Computed values

* NiPS3 [C2/m], biaxial ε_∥ = -0.5%, (001) plane: rev-vdW-DF2 (remark: doubtful) average electron effective mass 1.09 m0
* SnSiGe2 [Pmm2], at 2 GPa: GFN1-xTB (tight binding) lowest optical-branch frequency at the BZ center (negative for an imaginary mode) 30.77 cm^-1